Simulation summary

With PBE+D3(BJ), we obtain for a 2D form of 1T-SnSSe (1L) (remark: doubtful) an ionization energy of 6.28 eV.

With vdW-DF-cx, we obtain for cubic Li2AuGa [F-43m] a DOS near E_F (about ±0.4 eV) of 0.305 states/eV per atom.